First-principles data

| compound | space group | system | functional | remark | result | lab value |
|---|---|---|---|---|---|---|
| Pd2PtCu intermetallic | Cmmm | (010) surface | r2SCAN | - | surface formation energy 1.91 J m⁻² | - |
| ilmenite BiNaO3 | - | - | phonons at Γ and the response to a field (r2SCAN) | - | static dielectric constant ε_s (AMSET input) 9.6; effective polar optical phonon energy 52 meV | - |
| Rb2PbO3 (rubidium lead oxide) | Cmc2_1 | - | HSE06 | - | computed lowest direct bandgap 2.75 eV | - |
| CoGa4Al intermetallic | I4/mcm | - | r2SCAN | - | average volume per atom 15.3 Å^3/atom | - |
| ZrMoP | P4/nmm | - | PBEsol with the coupling to phonons | - | γ 5.28 mJ/(mol K²) | - |
| Ag2CdGeSe4 | I-4 | - | HSE06 | - | computed lowest direct bandgap 1.13 eV | - |
| HfZr3O | Pm-3m | - | r2SCAN, from the Fermi surface | - | average unscreened plasma frequency 4.63 eV | - |
| TiPd2Al3 intermetallic | P4/mmm | - | phonons alone in r2SCAN, at 300 K | - | electron MFP at 300 K from r²SCAN 9.4 nm | - |
| Ga3AlP4 (gallium aluminum phosphide) | I-42m | - | PBEsol, with HSE06's band energies | - | percentage of n-type resistivity due to acoustic-phonon scattering, rounded to the nearest 5% 25 %; electron transport relaxation time τ_e 62 fs; electron mobility along the highest-mobility axis (full matrix elements) 310 cm²/Vs; magnitude of the Seebeck coefficient at an electron concentration of 10¹⁸ cm⁻³ in that model 470 μV K⁻¹; HSE06 electron DOS effective mass 1.31 mₑ; ab-plane electron mobility μ_e for tetragonal, trigonal or hexagonal symmetry 260 cm²/Vs | - |
| Li2PdH2 (lithium palladium hydride) | I4/mmm | - | r2SCAN | - | line resistivity at 8 nm linewidth and 300 K (square cross-section, r2SCAN with any spin-orbit coupling correction) 26.5 uOhm cm; τ_Drude (300 K, r2SCAN, SOC-corrected where applicable) 42.7 fs; electron-phonon resistivity at 77 K in the Ziman approximation 0.79 uOhm cm; r2SCAN plasma energy including any spin-orbit correction 3.25 eV; phonon-limited TCR at 300 K (r2SCAN, including any SOC correction) 0.559 % per K; ratio of worst-direction to best-direction resistivity in r2SCAN, after any SOC correction 18.30 | - |
| Na3Nb4O12 | P1 | - | HSE06, on the structure from r2SCAN, of the electrons alone, at long wavelengths | - | linear birefringence 0.265; index of refraction (n) 2.188 | - |
| rock-salt BiDy | - | - | r2SCAN | - | shear modulus μ 37 GPa; Young's modulus 93 GPa | - |
| Lu2O2Se | P-3m1 | - | r2SCAN | - | energy of the next band above the CBM at the same k-point, relative to the CBM 1.91 eV; minimum energy spacing between the highest and second-highest valence bands near the band edge 0.00 eV; minimum eigenvalue of the hole effective-mass tensor 0.50 mₑ; m_h* along the heaviest direction 5.55 mₑ; depth of the highest opposite-spin valence state below the valence band maximum 0.00 eV; splitting between the top two valence bands at the VBM 0.00 eV | - |
| YWB4 (yttrium tungsten boride) | Pbam | - | r2SCAN | - | r2SCAN-BTE phonon thermal conductivity at 300 K, maximised over all directions 54.17 W m-1 K-1 | - |
| Th3OsSe2 (thorium osmium selenide) | C2/m | - | Meep, on r2SCAN | - | wire grid polarizer contrast ratio at 193 nm 21.7 dB; WGP transmission T (λ = 193 nm) 33 % | - |
| Sr2CuCoN2 (strontium copper cobalt nitride) | Pmmm | - | r2SCAN | without scattering by electrons or spins | aa component of the lattice thermal conductivity tensor at 300 K (BTE with r2SCAN force constants) 32.66 W m-1 K-1; phonon thermal conductivity along b at 300 K from r²SCAN Boltzmann transport calculations 22.28 W m-1 K-1; c-axis phonon thermal conductivity κ_ph at T = 300 K (Boltzmann transport equation, r²SCAN meta-GGA) 5.90 W m-1 K-1; isotope-pure κ_ph at T = 300 K, averaged over directions (BTE, r2SCAN) 20.65 W m-1 K-1; r2SCAN-BTE phonon thermal conductivity at 300 K, maximised over all directions 32.66 W m-1 K-1 | - |
| YPt2Au3 intermetallic | P6/mmm | - | r2SCAN | - | theoretical density 15.32 g cm⁻³; formation energy ΔE_cp relative to the most competing phases 125 meV atom⁻¹; cohesive energy 4.82 eV per atom; electronic density of states at the Fermi level N(E_F) 0.28 per eV per atom | - |
| paraelectric LiNbO3 | - | - | B3LYP | - | ion-clamped dielectric constant 5.26; frequency of the softest optical mode at the Brillouin-zone center -222 cm⁻¹; frequency of the highest optical mode at the Γ point (LO–TO splitting included) 881 cm⁻¹ | LiNbO3 (R3c): electronic permittivity = 4.5 (single crystal, at 1060 nm, square of refractive index at 1.06 um) |
| HgCd2Zn2Se5 (mercury cadmium zinc selenide) | I-4m2 | - | r2SCAN | - | net magnetic moment μ 0.00 μB/atom | - |
| Rb2ThMo3O12 (rubidium thorium molybdenum oxide) | C2/c | - | r2SCANh | - | computed energy gap 4.91 eV | - |
| MgInCrS4 (magnesium indium chromium sulfide) | Imma | - | r2SCAN, with PBEsol+U's ε∞ | - | frequency of the highest optical mode at the Γ point (LO–TO splitting included) 398 cm⁻¹; greatest of the three principal refractive indices 2.76 | - |
| Mg2CdZnSe4 (magnesium cadmium zinc selenide) | I-42m | (114) surface | r2SCAN+rVV10 | - | surface formation energy 0.76 J m⁻² | - |
| Hf2O(AsO4)2 | C2/m | - | r2SCAN | - | computed energy gap 5.06 eV | - |
| Mn4Sb2O9 | P-3c1 | - | HSE06 | - | computed energy gap 2.24 eV | - |